DFT results

Calculations on hexagonal GeO2 (-2% uniaxial deformation along [0001]) with DFT-PBEsol yield a conduction-band effective mass of 0.40 mₑ.